We ran DFT-LDA on the AlCuSSe (010) surface (space group Cc) (7.6 Å thick film) and found that its calculated lowest direct bandgap is 1.737 eV. We ran PET-OMat-S (machine-learned potential) on Sc4Ag2LiMg (space group Amm2) and found that its atomic volume is 20.9 Å3/atom.